r2SCAN+rVV10 gives Ba(SH)I (No. 186) a net magnetization of 0.00 μB/atom.